reduced-density amorphous InGaZnO4 (ρ = 4.75 g cm⁻³), O atom (bonded to 1 In and 3 Zn at 1.98 to 2.14 Å), defect-free, quenched sample 8 by LAK on r2SCAN geometries (remark: such values missed their lab check; a learned potential made the glass) -> ¹⁷O C_Q 3.16 MHz